Task: estimate the r2SCAN+rVV10 on r2SCAN geometries result for cleavage along a (111) plane doped with Pd at Cu sites in Cu (Fm-3m) (Pd coverage 4.52 atoms nm⁻² or 1 per 4 primitive 1×1 cells, no net cell charge, cleavage through a 2.06 Å interlayer gap) (remark: not checked against measurements).
Answer: relaxed work of separation (both faces together) 3.64 J/m²

Q: What does r²SCAN give for brittle cleavage parallel to the (310) crystallographic plane of Al (Fm-3m) (interlayer spacing 0.63 Å at the cleavage plane) (remark: not checked against measurements)?
A: The relaxed work of separation (both faces together, in the 1×1 cell) is 2.38 J/m², the rigid work of separation (both faces together, unrelaxed) is 2.43 J/m², the peak traction (in rigid separation) is 15.1 GPa, the opening at the peak traction is 0.6 Å and the rigid work of separation per broken bond is 0.27 eV.

Task: estimate the r2SCAN+rVV10 on rescaled PBEsol geometries result for cleavage along a (0001) plane doped with As at Co sites in Co (P63/mmc) (As coverage 4.78 atoms nm⁻² or 1 per 4 primitive 1×1 cells, no net cell charge, cleavage through a 1.98 Å interlayer gap) (remark: not checked against measurements).
Answer: relaxed work of separation (both faces together) 3.89 J/m²

Q: What does r²SCAN give for cleavage on the (111) plane of Si (Fd-3m) (cut between atomic planes 2.36 Å apart) (remark: not checked against measurements)?
A: The relaxed work of separation (both faces together, in the 1×1 cell) is 3.14 J/m², the rigid work of separation (both faces together, unrelaxed) is 3.20 J/m², the peak traction (in rigid separation) is 22.3 GPa, the opening at the peak traction is 0.6 Å and the rigid work of separation per broken bond is 2.56 eV.